First-principles data

NiAl(110) + 4.3 N/nm² (adsorbed on the bare surface), 0.92 nm² cell; r²SCAN+rVV10 (remark: a rebuilt layer, which a real surface needn't reach); mean Bader charge after the modification (surface Ni bonded to 1 N of the added atoms) -1.00 e